{"formula": "MgTaRh2(110)", "sg": "P4/mmm", "case": "film thickness 8.6 Å", "xc": "MACE-MPA-0 (machine-learned potential)", "specific surface energy [J/m^2]": 1.71}